Computed values

With WC, we obtain for Mg$_{\mathrm{Ca}}$ in Ca$_{3}$YAu$_{4}$ (space group Im-3m, cubic) (1 in every 12 substituted) a density of states N(E) averaged over approximately E$_{F}$ ± 0.4 eV of 0.622 states/eV per atom. With DFT-LDA, we obtain for YB (space group Cmcm, orthorhombic) a density of states N(E) averaged over approximately E$_{F}$ ± 0.4 eV of 0.684 states/eV per atom. Calculations on Hf$_{2}$TiVMo$_{8}$ (space group P-4m2, tetragonal) with r²SCAN yield a density of states N(E) averaged over approximately E$_{F}$ ± 0.4 eV of 0.642 states/eV per atom and a ΔE$_{mix}$ vs. P-4m2 TiV$_{3}$Mo$_{8}$ and P-4m2 Hf$_{3}$TiMo$_{8}$ of 4.270 meV atom⁻¹. Calculations on Sr$_{2}$MnFeO$_{6}$ (space group P4/mmm, tetragonal) with DFT-LDA yield a density of states N(E) averaged over approximately E$_{F}$ ± 0.4 eV of 0.450 states/eV per atom, a spin polarisation near the Fermi level of 36.29 % and a largest atomic spin magnetic moment of 2.659 μB. Calculations on P substituting for S (site 3 of 5) in NbW3S5Te3 (space group P3m1) (1 in 15) with HSE06+D3(BJ) (remark: doubtful) yield a density of states N(E) averaged over approximately E$_{F}$ ± 0.4 eV of 0.328 states/eV per atom. With r²SCAN, we obtain for a neutral C vacancy (site 1 of 4) in Zr3Ta5C8 (space group C2/m) (48-atom cell) a density of states N(E) averaged over approximately E$_{F}$ ± 0.4 eV of 0.249 states/eV per atom. With r²SCAN, we obtain for Au16Al7Ge (space group Cmmm) (middle pair) a density of states N(E) averaged over approximately E$_{F}$ ± 0.4 eV of 0.235 states/eV per atom and a pair interaction energy E$_{int}$ (negative values indicate attraction) of -0.031 eV. With optB86b-vdW, we obtain for Na$_{\mathrm{Ti}}$ in Ti$_{2}$AlN MAX phase (1 in every 16 substituted) a density of states N(E) averaged over approximately E$_{F}$ ± 0.4 eV of 0.447 states/eV per atom. Calculations on neutral v$_{\mathrm{Au}}$ (site 1 of 7) in Pd$_{3}$Au$_{13}$ (space group Amm2, orthorhombic) (32-atom host supercell) with GGA-PBEsol yield a density of states N(E) averaged over approximately E$_{F}$ ± 0.4 eV of 0.334 states/eV per atom. With HISS, we obtain for Sn$_{2}$GeSi (space group Cm, monoclinic) a density of states N(E) averaged over approximately E$_{F}$ ± 0.4 eV of 0.009 states/eV per atom. Calculations on Ge2SnSiC6 (space group Cm) with DFT-LDA yield a density of states N(E) averaged over approximately E$_{F}$ ± 0.4 eV of 0.197 states/eV per atom. With DFT-LDA, we obtain for a neutral Ti-on-Sr antisite in SrCuTiH6 (space group F-43m) (36-atom cell) a density of states N(E) averaged over approximately E$_{F}$ ± 0.4 eV of 0.358 states/eV per atom, a spin polarisation near the Fermi level of 29.97 %, a total spin moment m$_{s}$ of the cell of 6.043 μB and a largest atomic spin magnetic moment of 1.573 μB. Calculations on SrAuN (space group P4/nmm) with vdW-DF-C09 yield a density of states N(E) averaged over approximately E$_{F}$ ± 0.4 eV of 0.729 states/eV per atom. With GGA-PBEsol, we obtain for P$_{\mathrm{Sb}}$ in Fr$_{2}$RbSb (space group P6$_{3}$/mmc, hexagonal) (1 in every 8 substituted) a density of states N(E) averaged over approximately E$_{F}$ ± 0.4 eV of 0.664 states/eV per atom. Calculations on Al$_{\mathrm{Sn}}$ in Sc$_{4}$Au$_{3}$Sn (space group R-3m, rhombohedral) (1 in every 4 substituted) with optB88-vdW yield a density of states N(E) averaged over approximately E$_{F}$ ± 0.4 eV of 0.859 states/eV per atom. With HSE, we obtain for Ge$_{\mathrm{In}}$ in BaMgPt$_{2}$In (space group I-4m2, tetragonal) (1 in every 5 substituted) a density of states N(E) averaged over approximately E$_{F}$ ± 0.4 eV of 0.406 states/eV per atom.